Compound	Space group	Case	Method	Remark	Result
SiH4 adsorbed on Si-terminated Mo3Si(110) precovered with 6.7 I per nm²	-	surface cell area 1.35 nm²	r2SCAN+rVV10//rev-vdW-DF2	the same calculation in rev-vdW-DF2 missed its lab check on clean surfaces; an adsorbed state may be short-lived	adsorption energy ΔE_ads (exothermic negative) -0.20 eV
aqueous-phase [Ga(C2H3O2)3(H2O)3]	-	octahedral, singlet, ligand bound by 3 carboxyl O; ligand, in any protonation state: acetate	B3LYP-D4/C-PCM with no outer waters	-	harmonic frequency of the highest-energy normal mode 3777 cm⁻¹
γ-InSe (R3m) doped with Br on 3.12% of the Se sites (5.3×10²⁰ cm⁻³)	-	layered bulk, ordered neutral dopant array, 3m site with 3 nearest In in its layer's upper half along z, undoped-host r2SCAN+rVV10 cell, no SOC	HSE06 on r2SCAN+rVV10 geometries	not checked against measurements	calculated bandgap of the undoped material 1.118 eV
adsorbed PH3 → adsorbed PH2 + adsorbed H on θ-CuAl2(101) with Al/Cu termination	-	-	optB88-vdW//rev-vdW-DF2	not checked against measurements	ΔE of reaction with adsorbates at infinite separation -0.46 eV
initially clean TiN(100) with 8.4 H atoms added per nm²	-	recoil ejection of TiH from the surface, Ti at z_top − 2.78 Å (z_top = highest atom), TiH kicked as one unit along the outward normal, bonded to the surface via 4 Ti-N and 1 Ti-H, A = 0.71 nm², T = 0 K	PBEsol on r2SCAN geometries	not checked against measurements	rigid separation energy of neutral TiH from the surface (no atoms relaxed) 9.07 eV
aqueous [Hf(C2O4)2(OH)(H2O)2]⁻	-	pentagonal bipyramidal, singlet, ligand bound by 4 carboxyl O; ligand, in any protonation state: oxalate	B3LYP-D4/C-PCM with no outer waters	-	minimum Hf–O_carboxyl bond distance 2.169 angstrom; longest Hf–O(carboxyl) bond length 2.191 angstrom; Hf–OH distance 1.966 angstrom; min. Hf–water bond length 2.268 angstrom; max. hafnium–water bond length r(Hf–O_w) 2.297 angstrom
amorphous form of In2O3	-	O atom (bonded to 3 In; 2.86 Å from the defect) at an O vacancy holding two H (charge +2; as one H on metal and a hydroxyl; the missing O was bonded to 4 In; nearest metals In at 2.1 Å, In at 2.1 Å, In at 2.4 Å, In at 2.6 Å and In at 3.5 Å)	HSE06 on r2SCAN geometries	such values missed their lab check; a learned potential made the glass	C_Q (e²qQ/h) of ¹⁷O -5.54 MHz
wurtzite GaN	P63mc	Ca on Ga's site next to F on N's site, charge +1	r2SCAN	such values missed their lab check	initial-state N 1s BE shift vs. pristine bulk (one atom, 2.8 Å from defect center) -0.58 eV; initial-state contribution to the N 1s XPS binding-energy shift from the pristine crystal, averaged over 2 atoms 2.9 Å from the defect centre -0.69 eV; initial-state N 1s BE shift vs. pristine bulk (one atom, 3.0 Å from defect center) 0.80 eV; initial-state contribution to the N 1s XPS binding-energy shift from the pristine crystal, averaged over 2 atoms 3.2 Å from the defect centre 0.73 eV; initial-state contribution to the N 1s XPS binding-energy shift from the pristine crystal, averaged over 2 atoms 3.3 Å from the defect centre 0.69 eV; initial-state contribution to the N 1s XPS binding-energy shift from the pristine crystal, averaged over 2 atoms 3.6 Å from the defect centre 0.66 eV
SiH2I2* → SiHI2* + H* on I-precovered, Si-terminated tetragonal MoSi2(112) (5.6 I/nm²)	-	surface cell area 1.24 nm²	rev-vdW-DF2	the barrier may be far too high, as the path may not begin at the reactant's lowest pose; the surface itself rearranges; the layer rearranges into a higher form than its reference, and a lower one may exist; the search may have missed a lower arrangement of the layer	breaking Si-H bond distance at the TS 2.18 angstrom; transition-state imaginary-mode wavenumber with immobile slab atoms, sign dropped 1014 cm⁻¹; net Bader charge of the adsorbate at the transition state -0.47 e; change in forward activation energy on including zero-point energy -0.11 eV
Mg on one N site 4.8 Å below the N-terminated ε-TaN(10-11) surface	-	-	rev-vdW-DF2	metastable, as a structure with a displaced host atom lies over 1 eV lower	h_Mg above the clean-surface top atomic plane -4.36 angstrom; off-site relaxation distance of magnesium 0.72 angstrom; shortest Mg–N distance 2.26 angstrom; shortest Mg–Ta distance 2.34 angstrom; net Bader charge of Mg 1.27 e; maximum host-atom displacement Δr_max 0.59 angstrom
amorphous In-Ga-Zn-O (In:Ga:Zn = 1:3:2)	-	O atom (bonded to 2 Ga and 1 Zn; 3.87 Å from the defect) at an O vacancy with one H 2.6 Å away (charge -1; as H on metal; the missing O was bonded to 1 Ga and 3 Zn; the metals nearest to the vacant site are Ga at 1.5 Å, Zn at 1.7 Å, Zn at 1.8 Å, Zn at 3.0 Å and Ga at 3.3 Å)	LAK on r2SCAN geometries	such values missed their lab check; a learned potential made the glass; metals trap two of the electrons, and in HSE06 such forms are almost never as stable as charge +1	C_Q (e²qQ/h) of ¹⁷O 3.57 MHz
β-phase Si3N4 (0001) surface functionalized with OH at 6.0 groups/nm² and NH at 6.0 groups/nm²	-	etch step (*N)2SiF2 + HF(g) → (*N)SiF3 + *NH (HF breaking the Si-N back bond; once the site has reacted with 1 HF; the site also has a dative bond to *NH2), 1.50 nm² surface cell	r2SCAN+rVV10	not checked against measurements; the surface is metastable, as it has a lower form	initial-state adsorption energy E_ad (negative for binding) -0.75 eV; relative energy of the product (separated reactants = 0) -1.06 eV
H2(ads) → 2 H(ads) on Mo(110) covered with 12.5 NH nm⁻²	-	surface cell area 1.12 nm²	harmonic transition-state theory on rev-vdW-DF2	this method missed its lab check on clean surfaces' barriers	log10 k_f(200 °C) in s⁻¹ 10.8; log10 k_f(300 °C) in s⁻¹ 10.8; log10 k_f(400 °C) in s⁻¹ 10.7; log10 of the reverse rate constant in s⁻¹ at 300 °C, per site at unit coverages 7.0; common logarithm of the reaction probability per surface collision from the gas phase at 300 °C, layer blocking not included -1.5
La at the coincidence interface between Cu(111) and bcc Ta(110)	-	area per solute 0.78 nm², surface cell ratio 14:10, relative rotation 10.2°, residual Ta strain 3.1% / -2.7%	RPBE	not checked against measurements; an idealized interface, with no sites tried inside the Ta	min E_seg vs. substitutional solute in bulk Cu (E_seg < 0: segregation favored) -0.92 eV
corundum-type Ga2O3	-	Pt interstitial (Pt_i)	G0W0@r2SCAN + r2SCAN relaxation energies	a lower state may be missing; spin-orbit coupling matters here, and is left out; less sure for a partly filled d or f shell; an unsure finite-size correction; a charge may not be stable; the host's gap may be too narrow; not converged with the cell's size; not checked against measurements	(3+/2+) CTL above the VBM 2.80 eV
melt-quenched amorphous InGaZnO4 (quench rate 270 K/ps)	-	O atom (neighbours Zn at 1.89 Å (which has 4 O), Zn at 1.94 Å (4 O), Zn at 2.08 Å (5 O), In at 2.11 Å (6 O)), melt-quench model no. 7, without defects, 1 eV smearing, energy calibration from the experimental ZnO peak position	LAK with a full core hole on r2SCAN geometries	such values missed their lab check; a learned potential made the glass	O K-edge onset energy (σ = 0.25 Mb) 531.97 eV; center of gravity of the O K-edge absorption from 528 to 548 eV 538.82 eV; 1st peak energy in O K-XANES (of 4 peaks) 533.8 eV; absorption peak position E_peak at the O K edge (peak 2 of 4) 536.1 eV; O K-edge XANES peak position (peak 3 of 4) 538.3 eV; O K-edge XAS peak position (4th of 4 peaks) 545.4 eV
Ni at the Ru(0001)/Ti(0001) coincidence interface	-	area per solute 1.01 nm², surface cell ratio 16:13, relative rotation 13.9°, residual Ti strain 2.2% / 2.2%	PBEsol	the same calculation in r2SCAN missed its lab check; an idealized interface, with no sites tried inside the Ti; the conductor would break within itself first	Δ(2γ_int) per solute atom in the Rice-Wang model, solute on the Ru fracture surface (negative = embrittling) 0.15 eV
Si-C cleavage by H3PO4(aq) in SiF3-CH2SiH3 (cluster model for SiC or SiCO)	-	1 M etchant, 3 more waters treated explicitly, associative channel, distinct from the lowest-lying path found	r2SCAN-D4/SMD//B3LYP-D4	this method missed its lab check	Gibbs free energy barrier at 25 °C (largest rise from the reactants or any preceding minimum) 138.1 kJ/mol
m-ZrO2	-	C–Mg defect pair (C_O–Mg_Zr), charge +1, spin 1/2, on the O site with 3 Zr at a mean 2.09 Å, about C1 symmetry, nucleus: Mg with 4 O at 1.95 to 2.05 Å and 1 C at 2.10 Å, part of the defect, 2.1 Å from the atom with the most spin	HSE06	this charge is never the stable one; the sign means little, as η is near 1	²⁵Mg quadrupolar coupling constant C_Q 7.75 MHz; quadrupole asymmetry parameter 0.91
bare Ru(10-10)	-	ordered monolayer of the thiol C4H10S (R-SH → RS* + ½ H2, R = butyl)	optB88-vdW on rev-vdW-DF2 geometries	not checked against measurements; a small difference, which magnifies errors	differential reaction energy per molecule from 3.49 to 4.36 molecules/nm² (negative = favorable) -3.1 eV
reaction Si3H8* → SiH3SiH2* + SiH3* on Si-terminated IrSi(011) (axes b < a < c) precovered with 5.1 F per nm²	-	surface cell area 1.57 nm²	optB88-vdW//rev-vdW-DF2	the same calculation in rev-vdW-DF2 missed its lab check on clean surfaces' barriers; the surface itself rearranges; only an estimate, as no saddle converged; the clean surface's value is doubtful; further bonds break past the saddle	transition-state destabilisation relative to the clean surface, both energies referenced to the gas (positive = less stable) -0.19 eV
gaseous VPhCl3	-	name: trichloro(phenyl)vanadium	ωB97M-V//ωB97X-D3(BJ)	not checked against measurements	vertical ionization potential 8.79 eV; adiabatic ionization energy 8.55 eV; VEA 3.22 eV; EA_adiab 3.71 eV; anion VDE 4.09 eV
TiAlN2	I4_1/amd	vanadium on the Al site, alloy with an ordered atomic arrangement	optB86b-vdW on r2SCAN geometries	not checked against measurements	V impurity formation energy, referenced to bulk V and bulk Al -0.50 eV
transition state of the gas-phase abstraction Al(CH3CH(CH3)O)(CH3)2 + O → Al(CH3CH(CH3)O)(CH2)(CH3) + OH	-	triplet PES	ωB97X-D3(BJ)	-	breaking carbon–hydrogen bond distance 1.29 angstrom; Mayer bond order of the scissile carbon–hydrogen bond 0.53; forming O–H bond length 1.21 angstrom; forming-bond O-H Mayer BO 0.43
Cl_O in amorphous Ga-Zn oxide (Ga:Zn = 1:2)	-	parent site O, CN = 4: Ga (1.92 Å), Zn (1.96, 1.99, 2.09 Å)	HSE06 (relaxed in HSE06)	a learned potential made the glass; not checked against measurements; one site in one model; includes a lasting rearrangement of the glass	Fermi level, counted upwards from the conduction band minimum, at which the ion takes two electrons and parts into a neutral O vacancy and a distant ion (charge +1) 0.07 eV
interstitial H near the Al2O3/In0.5Ga0.5As(110) interface	-	0.1 Å into the amorphous Al2O3 from interface 2, the lower (110) face of In0.5Ga0.5As against Al2O3, bonded to 1 As at charge +1, bonded to 1 As at charge -1	HISS	one site in one model; not converged with the cell's size; the same calculation in HSE06 missed its lab check	defect transition level (+1/-1) above E_V of In0.5Ga0.5As 0.54 eV
interstitial H in amorphous In-Ga-Zn oxide (In:Ga:Zn = 2:1:2)	-	161-atom sample no. 2	HSE06 + transition-state theory with r2SCAN prefactors	a learned potential made the glass; the activation energy is too high, to judge by measurements	log₁₀(D / cm² s⁻¹) in charge state +1 at 100 °C -20.5; log₁₀(D / cm² s⁻¹) in charge state +1 at 200 °C -16.3; log₁₀(D / cm² s⁻¹) in charge state +1 at 300 °C -13.5; log₁₀(D / cm² s⁻¹) in charge state +1 at 400 °C -11.6
Li-Si codoped zincblende AlN with 12.5% and 25% of the cations replaced, respectively	-	zero stress, one Al30Si12Li6N48 special quasirandom structure (SQS)	PBEsol	not checked against measurements	ΔE relative to wurtzite 74.0 meV per formula unit
one H atom filling a single Si vacancy in the top atomic layer of the Si-terminated (021) facet of ZrSi2	-	axes c < a < b, H sits at the side of the vacancy, whose formation is included	r2SCAN+rVV10 on rescaled rev-vdW-DF2 geometries	the same calculation in rev-vdW-DF2 missed its lab check on pure metals	E_f(H_Si) with μ_H = ½ E(H2, g) and μ_Si from bulk Si -0.18 eV; segregation energy E_seg with respect to the same type of site at a depth of 5.6 Å (negative if this site is favoured) -1.70 eV
pristine α-Al2O3(1-102)	-	C atom (in C5H7O2; bonded to 3 H and C; one of 2 alike) of reacted acetylacetone (enol) (split into C5H7O2 (on Al) and H (on O)), surface coverage 0.82 nm⁻²	PBEsol ΔSCF on r2SCAN+rVV10 geometries	other products may be lower	C 1s binding energy (referenced to the vacuum level of the adsorbate-free surface, calibrated to one measured line) 290.38 eV
hexagonal La2O3	P-3m1	Sc on the La site (Sc_La), charge 0, atom: O with 1 Sc at 2.02 Å and 3 La at 2.38 Å, 2.0 Å from the defect	r2SCAN ΔSCF	such values missed their lab check	O 1s XPS chemical shift vs. the equivalent site in the defect-free crystal 0.43 eV; O 1s core-level binding energy shift relative to the average over O sites in the perfect crystal 0.56 eV; O 1s initial-state CLS vs. the equivalent site in defect-free bulk 0.32 eV; ΔE_B(O 1s) due to final-state effects (vs. the same site in the pristine host) 0.11 eV
gaseous Co(MeCp)(C4H6)	-	name: (butadiene)(methylcyclopentadienyl)cobalt	r2SCAN-D4//ωB97X-D3(BJ)	not checked against measurements; a ground state's spin is unsure	VDE of the anion after isomerisation 1.08 eV